{"formula": "La2Nb2O5Se2", "sg": "I4/mmm", "xc": "r2SCAN meta-GGA", "ε2 at 0.5 eV excluding the intraband (Drude) term": 3.3, "ε2 at 0.75 eV excluding the intraband (Drude) term": 2.2, "ε2 at 1 eV excluding the intraband (Drude) term": 6.1, "ε2 at 1.25 eV excluding the intraband (Drude) term": 8.3, "ε2 at 1.5 eV excluding the intraband (Drude) term": 4.9, "ε2 at 2 eV excluding the intraband (Drude) term": 0.63}
{"formula": "Y₃RhPt₂Zn₂In", "sg": "#38", "xc": "r2SCAN meta-GGA", "ε2 at 0.5 eV excluding the intraband (Drude) term": 96, "ε2 at 0.75 eV excluding the intraband (Drude) term": 54, "ε2 at 1 eV excluding the intraband (Drude) term": 30, "ε2 at 1.25 eV excluding the intraband (Drude) term": 24, "ε2 at 1.5 eV excluding the intraband (Drude) term": 19, "ε2 at 2 eV excluding the intraband (Drude) term": 11}
{"formula": "calcium zinc silicide CaZnSi", "sg": "#194", "xc": "r2SCAN meta-GGA", "ε2 at 0.5 eV excluding the intraband (Drude) term": 1.2, "ε2 at 0.75 eV excluding the intraband (Drude) term": 0.07, "ε2 at 1 eV excluding the intraband (Drude) term": 0.20, "ε2 at 1.25 eV excluding the intraband (Drude) term": 30, "ε2 at 1.5 eV excluding the intraband (Drude) term": 23, "ε2 at 2 eV excluding the intraband (Drude) term": 28}
{"formula": "calcium gold zinc arsenide Ca₂AuZn₂As₃", "sg": "#194", "xc": "r2SCAN meta-GGA", "ε2 at 0.5 eV excluding the intraband (Drude) term": 9.1, "ε2 at 0.75 eV excluding the intraband (Drude) term": 5.0, "ε2 at 1 eV excluding the intraband (Drude) term": 3.2, "ε2 at 1.25 eV excluding the intraband (Drude) term": 2.8, "ε2 at 1.5 eV excluding the intraband (Drude) term": 2.6, "ε2 at 2 eV excluding the intraband (Drude) term": 3.1}
{"formula": "calcium iron phosphide CaFeP", "sg": "#129", "xc": "r2SCAN+rVV10", "ε2 at 0.5 eV excluding the intraband (Drude) term": 12, "ε2 at 0.75 eV excluding the intraband (Drude) term": 8.6, "ε2 at 1 eV excluding the intraband (Drude) term": 8.4, "ε2 at 1.25 eV excluding the intraband (Drude) term": 12, "ε2 at 1.5 eV excluding the intraband (Drude) term": 14, "ε2 at 2 eV excluding the intraband (Drude) term": 15}
{"formula": "strontium silver germanide Sr₂Ag₂Ge", "sg": "#12", "xc": "r2SCAN meta-GGA", "ε2 at 3 eV excluding the intraband (Drude) term": 6.2, "ε2 at 5 eV excluding the intraband (Drude) term": 4.0}
{"formula": "Ca3YRh8", "sg": "R3m", "xc": "r2SCAN meta-GGA", "ε2 at 3 eV excluding the intraband (Drude) term": 13, "ε2 at 5 eV excluding the intraband (Drude) term": 5.7}
{"formula": "Y2MgIr2", "sg": "C2/c", "xc": "r2SCAN meta-GGA", "ε2 at 0.5 eV excluding the intraband (Drude) term": 50, "ε2 at 0.75 eV excluding the intraband (Drude) term": 34, "ε2 at 1 eV excluding the intraband (Drude) term": 27, "ε2 at 1.25 eV excluding the intraband (Drude) term": 25, "ε2 at 1.5 eV excluding the intraband (Drude) term": 23, "ε2 at 2 eV excluding the intraband (Drude) term": 19}
{"formula": "intermetallic HfNiAl₄", "sg": "#63", "xc": "r2SCAN meta-GGA", "ε2 at 0.5 eV excluding the intraband (Drude) term": 56, "ε2 at 0.75 eV excluding the intraband (Drude) term": 50, "ε2 at 1 eV excluding the intraband (Drude) term": 44, "ε2 at 1.25 eV excluding the intraband (Drude) term": 40, "ε2 at 1.5 eV excluding the intraband (Drude) term": 34, "ε2 at 2 eV excluding the intraband (Drude) term": 31}
{"formula": "intermetallic Ti₂AuSn", "sg": "#123", "xc": "r2SCAN meta-GGA", "ε2 at 0.5 eV excluding the intraband (Drude) term": 24, "ε2 at 0.75 eV excluding the intraband (Drude) term": 23, "ε2 at 1 eV excluding the intraband (Drude) term": 28, "ε2 at 1.25 eV excluding the intraband (Drude) term": 27, "ε2 at 1.5 eV excluding the intraband (Drude) term": 23, "ε2 at 2 eV excluding the intraband (Drude) term": 19}
{"formula": "LaAu9Ga3", "sg": "C2/m", "xc": "r2SCAN meta-GGA", "ε2 at 3 eV excluding the intraband (Drude) term": 9.5, "ε2 at 5 eV excluding the intraband (Drude) term": 5.7}
{"formula": "intermetallic Ba₂RhIrGa₆", "sg": "#12", "xc": "r2SCAN meta-GGA", "ε2 at 0.5 eV excluding the intraband (Drude) term": 22, "ε2 at 0.75 eV excluding the intraband (Drude) term": 22, "ε2 at 1 eV excluding the intraband (Drude) term": 26, "ε2 at 1.25 eV excluding the intraband (Drude) term": 23, "ε2 at 1.5 eV excluding the intraband (Drude) term": 24, "ε2 at 2 eV excluding the intraband (Drude) term": 25}
{"formula": "intermetallic La₅Ag", "sg": "#123", "xc": "r2SCAN meta-GGA", "ε2 at 3 eV excluding the intraband (Drude) term": 8.6, "ε2 at 5 eV excluding the intraband (Drude) term": 3.4}
{"formula": "intermetallic Zr₄Ru₅Al", "sg": "#123", "xc": "r2SCAN meta-GGA", "ε2 at 3 eV excluding the intraband (Drude) term": 22, "ε2 at 5 eV excluding the intraband (Drude) term": 14}
{"formula": "scandium rhodium phosphide ScRhP", "sg": "#11", "xc": "r2SCAN meta-GGA", "ε2 at 3 eV excluding the intraband (Drude) term": 16, "ε2 at 5 eV excluding the intraband (Drude) term": 8.6}
{"formula": "Ba2Ag3AlGe4", "sg": "P-4m2", "xc": "r2SCAN meta-GGA", "ε2 at 3 eV excluding the intraband (Drude) term": 14, "ε2 at 5 eV excluding the intraband (Drude) term": 6.3}